1. low-density amorphous InGaZnO4 (4.75 g/cm³), O atom (neighbours Ga at 1.84 Å (which has 4 O), Ga at 1.88 Å (3 O), Ga at 1.94 Å (4 O); 2.72 Å from the defect) at an O vacancy (charge +1; the missing O was bonded to 2 In and 1 Ga; nearest metals Ga at 1.8 Å, In at 2.3 Å, In at 2.6 Å, Zn at 2.7 Å and Ga at 3.1 Å): LAK on r2SCAN geometries (remark: not checked against measurements; a learned potential made the glass; this form is never the stable one in HSE06) isotropic ¹⁷O hyperfine coupling -63.2 MHz, principal ¹⁷O hyperfine value (smallest in size) -52.1 MHz, principal ¹⁷O hyperfine value (middle in size) -52.5 MHz, principal ¹⁷O hyperfine value (largest in size) -85.0 MHz